Simulation summary

Q: What does CCSD(T)//ωB97X-D3(BJ) give for gaseous Zr(NMe2)2 (name: bis(dimethylamido)zirconium) (remark: not checked against measurements)?
A: The vertical detachment energy of the anion is 0.64 eV.

Q: What does B2GP-PLYP-D3(BJ)//ωB97X-D3(BJ) give for gaseous CoCp(CO)(OH2) (name: aqua(carbonyl)(cyclopentadienyl)cobalt) (remark: not checked against measurements; spin-contaminated)?
A: The vertical detachment energy of the anion (weakly bound fragments) is 1.50 eV.